Simulation summary

Formula; Symmetry; Method; Calculated band gap [eV]
Ag3PuBr7; Cm; r2SCAN+U; 0.51
Mg2ZnCl6; P-31m, no. 162; r2SCAN+rVV10; 5.38